DFT results

1. KGaSb₄ (Pnma): r²SCAN average volume per atom 33.5 A^3/atom
2. AgGaTeSe (Cc): r2SCAN+rVV10 density ρ 5.86 g/cm^3, formation energy with respect to competing phases 12 meV atom⁻¹, cohesive energy (E_coh) 3.25 eV atom⁻¹
3. Sc5OsZn4 (R-3m), (11-20) surface: r²SCAN E_surf 1.52 J m-2
4. Zr₃ZnB (Cmcm): r²SCAN e-ph-limited resistivity at room temperature, minimised over current direction 49.90 μΩ-cm
5. BaMo₂O₄(PO₄)₂ (P2₁/c): r²SCAN shear modulus μ 38 GPa, E 95 GPa
6. CoPtF₆ (R3̄): r²SCAN site magnetic moment (max.) 2.61 μB, μ0M 0.36 T, min(E_non-FM) − EFM 2 meV per magnetic atom
7. CdGaSbTe(011̄5) slab (R3m): r2SCAN+rVV10 (remark: may be polar) E_surf 0.60 J m-2
8. CaZrN₂ (R3̄m): G₀W₀@r2SCAN (with r2SCAN's spin-orbit coupling added) calculated min. direct gap (G0W0, incl. SOC) 2.16 eV, calculated minimum direct gap minus fundamental gap from G0W0 with spin-orbit coupling 0.69 eV